Calculated properties

r2SCAN+rVV10 gives LaNiSb [P63/mmc] a magnetic moment of 0.00 μ_B/atom.
r2SCAN+rVV10 predicts that a (331) slab of cubic TlPd₂Mg [Fm3̄m] has a surface energy of 1.29 J/m^2.
r²SCAN gives monoclinic BeZn₂K₂O₄ [Cc] a calculated energy gap of 2.86 eV.
PBE gives trigonal In₂Ni₁₁Ca₇ [P3̄m1] a magnetic moment of 0.00 μ_B/atom.
r²SCAN gives a (101) slab of tetragonal Pt₅SbP [P4/mmm] a surface energy of 0.73 J/m^2.
r2SCAN+rVV10 gives orthorhombic Cu₃K₃Se₂S [Cmcm] a magnetic moment of 0.00 μ_B/atom.
r2SCAN+rVV10 gives layered caesium antimony iodide a mass density of 4.70 g/cm^3, an energy above the lowest-energy combination of other phases of -46 meV per atom and a cohesive energy per atom of 2.53 eV per atom.
HSE (25% exact exchange in Si, 33% in Ge) predicts that silicon (dopant: gallium, concentration: 10^20.4 atoms/cm³, growth temperature: 900 °C) has an acceptor level EA of 0.0513 eV.
Our DFT code (PBEsol) predicts that Si: the Si(001) surface with 1 Cl, 2 F and 1 H added, structure 96e70d has an E − E_start of -1.17 eV.
r2SCAN+U, scaled to measurement predicts that rhombohedral ThK₃SbO₆ [R3̄c] has an E(²E) of Mn⁴⁺ from r2SCAN+U of 1.76 eV.
r²SCAN gives orthorhombic OsNdSi [Pnma] a mass density of 10.62 g/cm^3, an energy above the lowest-energy combination of other phases of 92 meV per atom and a DOS at the Fermi level of 0.72 per eV per atom.
RPBE predicts that a (102) slab of tetragonal LaLiSb₂ [P4/nmm] has a RPBE activation energy for NH₃ dissociation from the gas phase of 0.54 eV, an activation barrier Ea for NH₃(ads) dissociation calculated with the RPBE functional of 1.15 eV, an ETS for NH₃ dissociation in RPBE of 0.54 eV, a RPBE molecular adsorption energy of NH₃ of -0.62 eV and a final-state energy EFS for NH₃ dissociation (adjacent fragments, RPBE) of -0.09 eV.
r2SCAN+rVV10 gives orthorhombic chromium(III) oxide chloride (CrOCl) [Pmmn] (remark: the magnetic order is undecided) a maximum local moment m_max of 2.44 μB, a saturation magnetization of 0.74 T and a FM stabilisation energy against the most favourable competing order of 0.1 meV per magnetic atom.
r²SCAN gives a (110) slab of cubic Au₂LuCa [Fm3̄m] a work function φ of 3.17 eV.
r²SCAN predicts that Na3Li(CO3)2 [C2/m] has a mean atomic volume of 10.4 Å³ per atom.
r²SCAN gives orthorhombic AuBa₃H₅ [Cmcm] a mean atomic volume of 20.9 Å³ per atom.
r²SCAN predicts that orthorhombic AlLi₃SiO₅ [Pna2₁] has a calculated direct band gap of 5.87 eV.
VASP (PBEsol, Makov-Payne) predicts that vacancy (CN = 4 site) neighboring Ti and Sc (HfO₂ host, Δμ(O) = −4.15 eV) has an adiabatic detrapping energy of the first captured electron of 1.38 eV and an ionic relaxation energy for the first excess electron of 0.911 eV.
RPBE predicts that a (101̄0) slab of hexagonal Sn₂InPt₂ [P6₃/mmc] has a carbon adsorption energy calculated with the RPBE functional of 4.18 eV, an adsorption energy of CH₃ calculated with the RPBE functional of 0.99 eV and a ΔE(*C) − ΔE(*CH₃) (GGA-RPBE) of 3.19 eV.
r2SCAN+rVV10 gives orthorhombic InYF₆ [Pmn2₁] a mean atomic volume of 11.6 Å³ per atom.
the learned potential PET-MAD, at its own relaxed structure and not DFT's predicts that orthorhombic BaNa₂RbH₅ [Amm2] has a V0 (MLIP-relaxed structure) of 17.86 Å³ per atom, a formation energy from a machine learning potential at its own optimized geometries of -0.378 eV per atom and a ML-potential decomposition energy (negative if stable, all structures relaxed with the same potential) of 26 meV per atom.
G0W0@r2SCAN predicts that tetragonal BeCdSiSe₄ [I4̄] has a smallest direct energy gap from single-shot GW with r²SCAN orbitals and eigenvalues of 3.15 eV and a smallest vertical gap minus band gap by single-shot GW on r2SCAN orbitals of 0.09 eV.
PBEsol predicts that tetragonal RhCaGe [P4/nmm] has a mean atomic volume of 19.8 Å³ per atom.
HSE06 predicts that monoclinic strontium thioaluminate (SrAl₂S₄) [P2₁] has a calculated energy gap of 4.96 eV.